| compound | system | functional | remark | log10 of the net rate per site in s⁻¹ at 150 °C, ignoring competing reactions | log10 of the net rate per site in s⁻¹ at 250 °C, ignoring competing reactions | log10 of the net rate per site in s⁻¹ at 350 °C, ignoring competing reactions | log10 of the net rate per site in s⁻¹ at 450 °C, ignoring competing reactions |
|---|---|---|---|---|---|---|---|
| methyl-functionalized amorphous SiO₂ representing SiOCH (Si-CH₃ density 2.8 nm⁻², OH density 1.4 nm⁻²) after the surface reaction O-H* + WF₆ → O-WF₅* + HF | reaction WF5* + H2 → WHF4* + HF, 1.45 nm² cell, gas at 10 Pa | transition-state theory on HSE06-D3(BJ)//r2SCAN+rVV10 | not checked against measurements; one patch of a glass that a learned potential made; the slab may have a lower form | -18.7 | -14.7 | -12.0 | -10.1 |